{"compound": "uncovered (111) face of palladium", "system": "surface Pd atom (bonded to 9 Pd, and to 2 C of the adsorbate; 0.1 Å above the adsorbate-free surface's top heavy atom; one of 2 alike) beside intact adsorbed pyridine, surface coverage 0.95 nm⁻²", "method": "RPBE ΔSCF on r2SCAN+rVV10 geometries", "remark": "its lab check passed, but had no case like this", "Pd 3d5/2 BE (vs. EF, one-point calibration to experiment) [eV]": 335.67, "Pd 3d5/2 relative binding energy (substrate line set to zero) [eV]": 0.58}